compound & system & theory & remark & polymorph energy of the bulk from which the slab was cut, measured from the monoclinic (P21/c) bulk [meV per cation] \\
\hline
a free-standing (100) film of 7 cation layers cut from tetragonal (P42/nmc) Hf0.5Zr0.5O2 & indexed on a 3.6 × 3.6 × 5.2 Å cell, Hf and Zr in alternate planes, bare & one-shot HSE06 on r2SCAN+rVV10 orbitals and geometries & not checked against measurements & 125.5 \\
substrate-free ZrO$_2$ film 8 cation layers thick, cut parallel to the (112) plane of the tetragonal P42/nmc crystal & indexed on a 3.6 × 3.6 × 5.2 Å cell, with 1 HCl taken up on each face per 37 Å² cell & LDA on r2SCAN+rVV10 geometries & not checked against measurements & 54.7 \\
substrate-free HfO$_2$ film 6 cation layers thick, cut parallel to the (001) plane of the tetragonal P42/nmc crystal & indexed on a 3.6 × 3.6 × 5.2 Å cell, with 2 × (O replaced by 2 F) on each face per 25 Å² cell & HSE06 on r2SCAN+rVV10 geometries & not checked against measurements & 154.7 \\